Calculated properties

Compound & Space group & Case & Method & Remark & Surface energy [J/m²] \\
\hline
CuBe3AlO5(11-21) surface & P3m1, no. 156 & - & r²SCAN & - & 1.89 \\
SnSi9(110) surface & Cc, no. 9 & - & r²SCAN & may be polar & 1.34 \\
Ba2Bi(112) surface & I4/mmm, no. 139 & - & PBEsol & - & 0.42 \\
Li3MgCd2Te3Br3 & Pmn21 & (100) surface & r²SCAN & - & 0.22 \\
CaZnO2(101) surface & Pnma, no. 62 & - & r²SCAN & - & 1.04 \\
Sn2Nb2O7 & I-42d & (110) surface & r²SCAN & perhaps lowered by a distortion & 0.50 \\
LiAgMg2Pd(PO4)2(SO4) & C2/c, no. 15 & (001) surface plane & r²SCAN+rVV10 & - & 0.90 \\
Ag2MgSn3Se4S4 & C2/m & (100) surface & r²SCAN & may be polar & 0.44 \\
Ni3Ga2Ge(20-21) surface & P-6m2, no. 187 & NSP calculation & r²SCAN & - & 1.66 \\
HfTa2C2(0001) surface & P-3m1, no. 164 & - & r²SCAN & perhaps lowered by a distortion & 2.48 \\
Li6MgTe4(110) surface & P4_2/nmc, no. 137 & - & r²SCAN & - & 0.37 \\
LiScZr11O23(011) surface & P1, no. 1 & - & r²SCAN & - & 1.24 \\